Calculated properties

Ti3Bi (space group I4/mcm), (101) surface, 11.8 Å film by BEEF-vdW -> work function φ 4.09 eV
TiNb2Mo (space group F-43m), (110) face, 9.1 Å film by DFT-PBEsol -> work function φ 4.57 eV
ZrTiZnGa (space group I-4m2), (100) face, 6.2 Å film by DFT (r2SCAN) -> work function φ 3.85 eV
Fe2Ir (space group C2/m), (100) surface, 4.2 Å film by BEEF-vdW -> work function φ 4.85 eV